Calculated properties

compound & functional & remark & bond dissociation energy at 0 K [eV] \\
\hline
bond scission in a free AsH₂(SiH₃) molecule to form AsH₂ and SiH₃ & CCSD(T)//ωB97X-D3(BJ) & not checked against measurements & 2.71 \\